First-principles data

lanthanum indium oxide (R$\bar{3}$c, rhombohedral); PBEsol; formation energy per atom -2.6 eV atom⁻¹
NaAuPbSe$_2$ (sodium gold lead selenide) (P2/c, monoclinic); revTPSS (remark: doubtful: it includes the strain energy of another functional's geometry); formation energy per atom -0.5 eV atom⁻¹
ordered NaIn$_{0.5}$Al$_{0.5}$S$_2$ (I$\bar{4}$, tetragonal); PBEsol+D3(BJ) (remark: doubtful: it relaxed to a cell whose proportions differ from the given one's by over 8%); formation energy per atom -1.1 eV atom⁻¹
Ba$_2$LuO$_3$Br (P4/nmm, tetragonal); r2SCAN; formation energy per atom -3.2 eV atom⁻¹